First-principles data

We ran r2SCAN shifted to the HSE06 gap on Li6 S1 Te2 (No. 139) and found that its refractive index at 589 nm (across c) is 2.20 and its refractive index at 589 nm (along c) is 2.23.

When Cr1 O4 Rb2 (Pnma) is measured, the refractive index is 1.71 (orthorhombic, at 589 nm). We ran r2SCAN shifted to the HSE06 gap on Cr1 O4 Rb2 (No. 62) and found that its refractive index at 589 nm (along a) is 1.87, its refractive index at 589 nm (along b) is 1.86 and its refractive index at 589 nm (along c) is 1.85.

When Bi6 Ca1 O20 P4 (No. 2) is calculated with r2SCAN shifted to the HSE06 gap + spin-orbit coupling, the refractive index at 589 nm (at 28° from b) is 2.08, the refractive index at 589 nm (at 62° from a) is 2.13 and the refractive index at 589 nm (at 25° from c) is 2.14.

We ran r2SCAN+rVV10 shifted to the HSE06 gap on CsTiCl5 (Imm2) and found that its refractive index at 589 nm (along a) is 1.82, its refractive index at 589 nm (along b) is 1.71 and its refractive index at 589 nm (along c) is 1.74.